DFT results

compound & symmetry & system & functional & remark & total spin moment m_s of the cell [Bohr magnetons] & maximum local spin moment [Bohr magnetons] \\
\hline
SrAu2O4 & I4_1/a, #88 & neutral gold vacancy (V_{Au}), 28-site supercell & DFT-r2SCAN & - & 3.001 & 0.556 \\
TiSnO4 & Pmn2_1, #31 & neutral tin vacancy (V_{Sn}), 24-site supercell & LDA+U & - & 3.938 & 0.672 \\
Ge5Si7 & P3m1, #156 & gallium substitutional on silicon (Ga_{Si}) (site 6 of 7), 1 out of 21 & revPBE & doubtful & 0.000 & 0.000 \\
Li3OCl & Pm-3m, #221 & tellurium substitutional on chlorine (Te_{Cl}), 1 out of 8 & DFT-PBEsol & - & 1 & 0.263 \\
CaCl2-type TiO2 & - & nitrogen substitutional on oxygen (N_{O}), -1.5% biaxial strain in the (100) plane, 1/32 doping & DFT-r2SCAN & - & 1 & 0.622 \\
KCd4P3 & R-3m, #166 & silver substitutional on cadmium (Ag_{Cd}) (3-fold site), 25% Ag-doped, under -3% (0001) epitaxial strain & rSCAN & doubtful & 0.285 & 0.083 \\
VCr2AlO6 & R3 & Si substituting for Al, 1 in 4 & DFT-r2SCAN & not the ground state & 33 & 2.482 \\
zinc-blende HfC & - & neutral hafnium vacancy (V_{Hf}), 32-site supercell & DFT-PBEsol & doubtful: the moment doesn't fit the electron count, so bands are partly filled on this k-mesh & 2.175 & 0.153 \\
NiTe2 & Pa-3, #205 & chromium substitutional on nickel (Cr_{Ni}), 1 out of 8 & DFT-PBEsol & doubtful: the moment doesn't fit the electron count, so bands are partly filled on this k-mesh & 3.504 & 2.480 \\
zircon-type ScPO4 & - & silicon substitutional on phosphorus (Si_{P}), 1 out of 6 & DFT-PBE & doubtful: the moment doesn't fit the electron count, so bands are partly filled on this k-mesh & 0.862 & 0.116 \\
Cd6S5Se & P3m1, #156 & silver substitutional on cadmium (Ag_{Cd}) (site 3 of 6), doped with 16.7% silver & DFT (LDA) & doubtful & 0.142 & 0.051 \\
B3 CaS & - & phosphorus substitutional on sulfur (P_{S}), 1 out of 16 & DFT-PBE & - & 0.995 & 0.314 \\
In3GaSe3S & P3m1, #156 & antimony substitutional on sulfur (Sb_{S}), -3% biaxial strain in the (0001) plane (indexed on the ordered cell), 1 in 4 & DFT (LDA) & doubtful & 0.292 & 0.046 \\
GeSb2Se4 & - & neutral germanium vacancy (V_{Ge}) in a sheet, 28-site supercell & optB88-vdW & doubtful & 0.157 & 0.031 \\
SbSeBr & Pnma, #62 & tellurium substitutional on bromine (Te_{Br}), 1 out of 8 & DFT-PBEsol & doubtful: the moment doesn't fit the electron count, so bands are partly filled on this k-mesh & 0.824 & 0.227 \\
ordered Hf0.75Zr0.25Se2 & P2/m, #10 & vanadium substitutional on hafnium (site 2 of 2), 1 out of 6 & DFT (LDA) & doubtful: the moment doesn't fit the electron count, so bands are partly filled on this k-mesh & 1.251 & 1.355 \\
Al4P3As & Amm2 & neutral Al-on-As antisite, 32-atom cell & r2SCAN+D3(BJ) & doubtful: the moment doesn't fit the electron count, so bands are partly filled on this k-mesh & 1.333 & 0.135 \\
BaB6 & Pm-3m, #221 & cesium substitutional on barium (Cs_{Ba}), 1 out of 4 & DFT-HSE06 & doubtful & 0.245 & 0.006 \\
bixbyite In2O3 & Ia-3 & neutral In vacancy (site 1 of 2), 40-atom cell & DFT-PBEsol & - & 2.999 & 0.254 \\
Sn3S5Se & P3m1 & As substituting for S (site 5 of 5), 1 in 20 & PBE+D3 & - & 1 & 0.476 \\
ilmenite-type LiNbO3 & R-3 & neutral H interstitial, 40-atom cell & DFT-PBEsol & - & 1 & 0.191 \\
K2NaAlF6 & Fm-3m & neutral F vacancy, 40-atom cell & DFT-PBEsol & - & 1 & 0.079 \\
Li2Mn3NbO8 & C2/m & Ge substituting for Mn (site 2 of 2), 1 in 6 & DFT-PBE & - & 11 & 3.540 \\
Mn5O8 & C2/m, #12 & neutral hydrogen interstitial (H_{i}), 26-site supercell & DFT-PBE & doubtful: the moment doesn't fit the electron count, so bands are partly filled on this k-mesh & 1.149 & 3.618 \\